formula; method; near-Fermi-level density of states (DOS, window half-width ≈ 0.4 eV) [states/eV per atom]
L12 Pt₃Cd; PBE; 0.797